SrIrZnSn (R3m) by PBEsol -> density of states within about 0.4 eV of the Fermi level 0.452 states/eV per atom
TaSiTe (P4/nmm) by r²SCAN+D3(BJ) -> volume 20.8 Å³ per atom